## Zr4C2Bi in R-3m
r²SCAN results
log moment slope with log volume: 2.90
hydrostatic bulk modulus: 122 GPa